Computed values

Calculations on the reaction O-H* + Ti(OiPr)4 → O-Ti(OiPr)3* + iPrOH (first ligand exchange) on hydroxylated m-ZrO2(-111) with 4.5 bridging OH per nm² (1.33 nm² cell) with r2SCAN+rVV10 yield a Ti–O interatomic distance for the new bond in the product structure of 1.76 Å.